First-principles data

1. tetragonal SnSi₄CGe₄ (I4̄m2, No. 119), neutral silicon vacancy (VSi) (next to 4 Ge), 50-site supercell, all Δμ = 0 relative to the elemental phases: BLYP (remark: doubtful: it includes the strain energy of another functional's geometry) formation energy -1.41 eV
2. triclinic AlGaNb₂O₈ (P1̄, No. 2): MACE-MPA-0 (machine-learned potential) E_f -2.66 eV/atom